Simulation summary

Within r2SCAN on HSE06 geometries, the B-N pair (BSi–NO) in alpha-quartz SiO₂ (charge +1, spin 1/2, about C1 symmetry, nucleus: O with 1 B at 1.32 Å and 1 Si at 1.65 Å, 2.4 Å from the atom with the most spin) is found to have a ¹⁷O nuclear quadrupole coupling e²Qq/h of -4.99 MHz and a N↑ − N↓ in the atom's Voronoi cell of 0.012 electrons.

Zr on Hf's site in monoclinic HfO2 in P21/c (charge -1, spin 1/2, about C1 symmetry, nucleus: O with 3 Hf at 2.12 to 2.24 Å and 1 Zr at 2.25 Å, 2.25 Å from the atom with the most spin) was studied in r2SCAN on HSE06 geometries (remark: the sign means little, as η is near 1), where its ¹⁷O nuclear quadrupole coupling e²Qq/h equals -0.52 MHz.